hawleyite (CdS), -1% (001) biaxial strain
functional: GGA-PBE
frequency of the lowest Γ-point optical mode (negative values denote imaginary frequencies): 218.8 cm⁻¹

La3FeAl2O9 (space group No. 123), -2.4% (001) biaxial strain
functional: GGA-PBEsol
total magnetic moment per atom: 0.2 μ_B/atom

Ta3MoS5Se3 (space group No. 8)
functional: r²SCAN
remark: doubtful: it includes the strain energy of another functional's geometry
ΔHf: -1.0 eV atom⁻¹

MoGeC2 (space group No. 156), uniaxial [0001] strain of +3%
functional: r²SCAN
DOS within ~0.2 eV of EF: 0.428 states/eV per atom

W4Mo3 (space group No. 42)
functional: GGA-PBE
computed band gap: 0.0 eV

La2AuCuSe4 (space group No. 28), -2.4% (001) biaxial strain
functional: GGA-PBEsol
remark: doubtful: the differences between the cells may be largely numerical noise or rounding
effective mass of electrons: 0.43 m_e

CdI2-type HfS2
functional: r2SCAN+rVV10
cell volume per atom: 22 Å³ per atom

half-Heusler LuNiSb (space group F-43m)
functional: MACE-MPA-0 (machine-learned potential)
remark: without LO-TO splitting
highest-frequency Γ mode without LO–TO splitting: 182 cm⁻¹

Mn3CoCu2Al6 (space group No. 123)
functional: GGA-PBEsol
a-axis lattice constant: 2.804 Å
c-axis lattice parameter: 19.11 Å
crystallographic density Dx: 5.665 g/cc
mean NN distance: 2.529 Å
minimum first-shell distance around Al: 2.445 Å
distance from aluminum to the furthest atom in its first coordination sphere: 2.860 Å

Ta6C5 (space group C2/m), on the lattice of W6C5
functional: r²SCAN
mean NN distance: 2.122 Å
Ta-site bond length averaged over the 5 nearest neighbours: 2.152 Å

Rb2CsScF6 (space group No. 87), +1.2% (110) biaxial strain
functional: DFT-LDA
remark: doubtful
directional harmonic mean hole mass ⟨1/mh*⟩⁻¹: 2.551 m_e

PbSi5C6 (space group No. 157)
functional: GFN1-xTB (tight binding)
remark: without LO-TO splitting
highest-frequency Γ mode without LO–TO splitting: 803 cm⁻¹

CuIn2Al3O8 (space group No. 8)
functional: DFT-LDA
remark: doubtful
DOS within ~0.4 eV of EF: 0.104 states/eV per atom

SrCaCd4Sb4 (space group No. 164)
functional: GGA-PBEsol
cell volume per atom: 29 Å³ per atom

MnFeCo (space group No. 42)
functional: GGA-PBE
DOS within ~0.4 eV of EF: 1.356 states/eV per atom
highest spin moment of any atom: 1.991 μB

LuNi2B2C (space group I4/mmm)
functional: GGA-PBEsol
ΔHf: -0.5 eV atom⁻¹

Nb3WC4 (space group No. 221)
functional: MACE-MPA-0 (machine-learned potential)
cell volume per atom: 11 Å³ per atom

Ba2IrO4 (space group No. 139), uniaxial [100] strain of -1.5%
functional: MACE-MPA-0 (machine-learned potential)
cell volume per atom: 16 Å³ per atom

ScMn2Sb2 (space group P-3m1), -1.2% biaxial strain in the (0001) plane
functional: PW91
DOS within ~0.2 eV of EF: 0.862 states/eV per atom
highest spin moment of any atom: 3.211 μB

HfTiSi2 (space group Pmn21)
functional: PET-OMAD-S (machine-learned potential)
cell volume per atom: 16 Å³ per atom

ordered Ge0.75Si0.25 (space group No. 156), +2.4% (0001) biaxial strain
functional: GGA-PBEsol
frequency of the lowest Γ-point optical mode (negative values denote imaginary frequencies): 50.20 cm⁻¹

Sr2BiAsO6 (space group No. 87), -1.5% (001) biaxial strain
functional: GGA-PBE
a-axis lattice constant: 5.706 Å
c-axis lattice parameter: 8.486 Å
crystallographic density Dx: 6.673 g/cc
mean NN distance: 2.067 Å
minimum first-shell distance around O: 1.864 Å
distance from oxygen to the furthest atom in its first coordination sphere: 1.916 Å

PbTaCSn (space group No. 156)
functional: r²SCAN
remark: doubtful: it includes the strain energy of another functional's geometry
ΔHf: 0.7 eV atom⁻¹

NaCuF2 (space group No. 123)
functional: DFT-LDA
cell volume per atom: 11 Å³ per atom

cubic K2TeCl6, at p = 1 GPa
functional: r²SCAN
computed band gap: 2.6 eV

Au5Cu3Sn8 (space group P2/m)
functional: GGA-PBEsol
minimum first-shell distance around Au: 2.558 Å
distance from gold to the furthest atom in its first coordination sphere: 2.903 Å

Fe4Co (space group No. 166)
functional: GGA-PBE
computed band gap: 0.0 eV

Gd2Zr3Ge3 (space group No. 38)
functional: PBE+U
a-axis lattice constant: 5.865 Å
lattice constant b: 14.55 Å
c-axis lattice parameter: 8.301 Å

NbVN2 (space group Pmma)
functional: MACE-MPA-0 (machine-learned potential)
frequency of the lowest Γ-point optical mode (negative values denote imaginary frequencies): 71.83 cm⁻¹

Sr2ZnBi2 (space group No. 72), uniaxial [001] strain of -1.2%
functional: r²SCAN
distance from bismuth to the furthest atom in its first coordination sphere: 2.825 Å
average transverse strain: 0.254 %

ordered WS1.5Se0.5 (space group No. 164), +1.2% (0001) biaxial strain
functional: SevenNet-0+D3(BJ) (machine-learned potential)
strain energy per atom: 4.335 meV atom⁻¹
average in-plane stress (σxx + σyy)/2 (tensile > 0): 3.128 GPa

ordered Ta0.5Nb0.5O2 (space group No. 47)
functional: GGA-PBEsol
ΔHf: -2.7 eV atom⁻¹